DFT results

Hf₂Li₄TaV (Pmm2), 1 + 1 superlattice by MS2 (remark: doubtful: it includes the strain energy of another functional's geometry) -> formation energy per atom 0.4 eV/atom
carbon, 2D form by LDA (remark: doubtful) -> workfunction 4.5 eV